First-principles data

SCAN predicts that ScNi2 (Fd-3m) has a density of states within about 0.4 eV of the Fermi level of 0.750 states/eV per atom.
DFT-PBEsol gives a neutral aluminum vacancy (V_Al) (6-fold site) in Al3Ir2 (P-3m1) (45-atom cell) a density of states within about 0.4 eV of the Fermi level of 0.481 states/eV per atom.
r2SCAN+SOC predicts that BiGaSr4 (C2/c) has a density of states within about 0.4 eV of the Fermi level of 0.650 states/eV per atom.
DFT-r2SCAN gives Ca2Pt2In3Ga (Cm) a density of states within about 0.4 eV of the Fermi level of 0.385 states/eV per atom.
DFT-r2SCAN predicts that Al substituting for Ta in AlB2-type TaB2 (P6/mmm) (25% Al) has a density of states within about 0.4 eV of the Fermi level of 0.260 states/eV per atom.
r2SCAN+SOC gives substitutional mercury on the aluminum site (Hg_Al) in AlC2Ta3 MAX phase (12.5% Hg) a density of states within about 0.4 eV of the Fermi level of 0.247 states/eV per atom.
DFT-HSE06 predicts that SrCa3Rh (P-1) has a density of states within about 0.4 eV of the Fermi level of 0.563 states/eV per atom.
DFT-r2SCAN gives Pb substituting for In in MgPd3In3 (R-3m) (1 in 12) a density of states within about 0.4 eV of the Fermi level of 0.391 states/eV per atom.
AM05 predicts that Ag4AlGa (Pmc21) has a density of states within about 0.4 eV of the Fermi level of 0.281 states/eV per atom.
DFT-PBEsol gives LaY5Bi6 (C2/m) a density of states within about 0.4 eV of the Fermi level of 0.180 states/eV per atom, a shear modulus (Hill average) of 31.65 GPa, a Young's modulus (Hill average) of 80.35 GPa, a Poisson's ratio (Hill average) of 0.269, a longitudinal speed of sound in a polycrystal of 3.505 km/s and a transverse speed of sound in a polycrystal of 1.970 km/s.
r2SCAN+rVV10 predicts that Sb3SiTi2 (P-4m2) has a density of states within about 0.4 eV of the Fermi level of 0.375 states/eV per atom.
DFT (LDA) predicts that Sb substituting for Ge (4-fold site) in GeS (Amm2) (1 in 12) has a density of states within about 0.4 eV of the Fermi level of 0.161 states/eV per atom.